First-principles data

- tetragonal Ca2Ir2GaSi (P4mm, No. 99): r²SCAN shortest Ir–Si bond length 2.40 angstrom, shortest Ir–Ga bond length 2.54 angstrom, shortest Ca–Ir bond length 3.02 angstrom, shortest Ca–Ga bond length 3.09 angstrom
- monoclinic ZnAu2F8 (C2/m, No. 12): r2SCAN+rVV10 calculated smallest direct gap 2.00 eV, calculated Eg (with SOC) 1.91 eV